DFT results

Q: What does r2SCAN give for the LiBeP (101) surface (P4/nmm) (Li termination above Be, from the bulk band edges)?
A: The VBM depth below vacuum is 3.54 eV.

Task: estimate the HSE06 result for the ordered HgSn0.5Si0.5P2 (110) surface (I-4) (HgSiP2 termination above P, from the bulk band edges).
Answer: VBM depth below vacuum 5.61 eV

Task: estimate the HSE06 result for the AgPtGaO4 (110) surface (Imma) (a half-occupied layer of Ag termination above 2 O, from the bulk band edges).
Answer: VBM depth below vacuum 6.00 eV

Q: What does r2SCAN+rVV10 give for the Sr3In2P4 (110) surface (Pnnm) (P termination above In, Sr and P, from the bulk band edges)?
A: The VBM depth below vacuum is 4.39 eV.

Q: What does HSE06 give for a (001)-oriented surface of zirconium monosulfide (ZrS) (I41md) (S termination above Zr, from the bulk band edges)?
A: The VBM depth below vacuum is 4.39 eV.

Task: estimate the r2SCAN+rVV10 result for the MnF5 (001) surface (P21) (a half-occupied layer of F termination above F, Mn, a half-occupied layer of F and F, from the bulk band edges) (remark: The electron affinity lies outside the usual range, so it may be wrong).
Answer: VBM depth below vacuum 9.74 eV

Task: estimate the r2SCAN result for the GdTa3O9 (10-2) surface (P21/m) (2 O termination above 2 O and O, from the bulk band edges).
Answer: VBM depth below vacuum 7.88 eV

Task: estimate the r2SCAN+U result for the (010) surface of Mn3(BO3)2 (Pnnm) (ending in O over B, 2 O and 3 Mn, from the bulk band edges).
Answer: VBM depth below vacuum 6.41 eV

Q: What does HSE06 give for the (01-15) surface of delafossite YCuO2 (R-3m) (ending in half a plane of Cu over YO2, from the bulk band edges)?
A: The VBM depth below vacuum is 5.10 eV.

Q: What does r2SCAN give for the Ba6SrZr(BO3)6 (11-20) surface (R-3) (a half-occupied layer of Ba2O2 termination above Ba, from the bulk band edges)?
A: The VBM depth below vacuum is 3.89 eV.

Task: estimate the r2SCAN result for the Sr6NbO8 (111) surface (Fm-3m) (a half-occupied layer of Sr termination above O, from the bulk band edges).
Answer: VBM depth below vacuum 2.45 eV

Task: estimate the HSE06 result for the ordered Cd0.2Zn0.8S (11-20) surface (P3m1) (CdZn4S5 termination above CdZn4S5, from the bulk band edges).
Answer: VBM depth below vacuum 6.34 eV